Calculated properties

| compound | theory | result |
|---|---|---|
| Pbcn Rh2S3(100) on F-43m ZrCoBi(100) | r²SCAN+rVV10 with HSE06 band edges | valence-band offset (Rh2S3 minus ZrCoBi) 0.14 eV; conduction-band offset (Rh2S3 minus ZrCoBi) -0.01 eV |
| cubic BP(110) with a tetragonal BaSrTi2O6(100) [perovskite (110)] overlayer | r²SCAN+rVV10 with HSE06 band edges | valence-band offset (BaSrTi2O6 minus BP) -2.50 eV; conduction-band offset (BaSrTi2O6 minus BP) -1.14 eV |